Computed values

## In4AsP3 (P-43m), Ni_i defect, an ordered alloy
r2SCAN+rVV10 results
Q_Bader(Ni), q = +1: 0.21 e
Q_Bader(Ni), q = 0: 0.02 e